First-principles data

- c-In₂O₃, interstitial zinc atom: DD-RSH-CAM (remark: a further charge may be stable; a lower state may be missing; this method missed its lab check) highest stable charge 2 e, lowest stable charge 0.00 e
- cubic In₄AsP₃ [P4̄3m], interstitial zinc atom, an ordered alloy: DD-RSH-CAM (remark: a lower state may be missing; a further charge may be stable; this method missed its lab check) highest stable charge 2 e, lowest stable charge 0.00 e